First-principles data

| formula | symmetry | system | method | result |
|---|---|---|---|---|
| SnGe3Te4 | R3m | (10-11) surface, ending in Ge over Sn and, on the other side, ending in 2 Te over 2 Ge | r²SCAN+rVV10 | average surface energy 0.36 J m⁻²; mean tensile surface stress τ (in-plane average) 0.0 N/m |
| (01-15) Ba₂Mg(BO₃)₂ surface | R-3m, #166 | O termination above 2 O | r²SCAN | surface energy γ 0.7 J m⁻² |